Formula & Space group & Case & Theory & Remark & Surface energy [J/m2] \\
\hline
CrB$_2$ (chromium diboride) & #166 & (11$\bar{2}$0)-oriented surface, 7.2-Å-thick slab & DFT (r2SCAN) & doubtful: it includes the strain energy of another functional's geometry & 3.2 \\
Rh$_2$CoSn(100) surface & #139 & 8.0-Å-thick slab & DFT-PBEsol & - & 2.1 \\
In$_3$Al$_2$P$_4$As(010) surface & #44 & 6.1-Å-thick slab & DFT-PBEsol & - & 0.8 \\
HfZr$_2$TiN$_4$(11$\bar{2}$0) surface & #187 & 4.6-Å-thick slab & MACE-MPA-0 (machine-learned potential) & - & 2.3 \\
YScAs(101) surface & #129 & 10.8-Å-thick slab & PET-MAD-S 1.6 (machine-learned potential) & - & 1.6 \\
Cs2TiF6 & Fm-3m & (110) surface, 9.5 Å film & r2SCAN+D3(BJ)-ATM+SOC & - & 0.2 \\
LaBi$_3$(100) surface & #139 & 4.7-Å-thick slab & hybrid DFT (HSE06) & doubtful: it includes the strain energy of another functional's geometry & 0.5 \\
HfZrAg & I4mm & (100) surface, 8.0 Å film & DFT (LDA) & doubtful: it includes the strain energy of another functional's geometry & 2.1 \\
Ca2Ru3O8 & C2/m & (110) surface, 9.9 Å film & hybrid DFT (HSE06) & doubtful: it includes the strain energy of another functional's geometry & 0.9 \\
pyrite-type GeN$_2$(001) surface & #205 & 7.0-Å-thick slab & DFT (LDA) & doubtful: it includes the strain energy of another functional's geometry & 2.1 \\
orthorhombic calcium titanium oxide(001) surface & - & 8.0-Å-thick slab & DFT (LDA) & doubtful: it includes the strain energy of another functional's geometry & 1.4 \\
Ru$_2$CoCuAl$_4$(110) surface & #99 & 4.2-Å-thick slab & hybrid DFT (HSE06) & doubtful: it includes the strain energy of another functional's geometry & 2.1 \\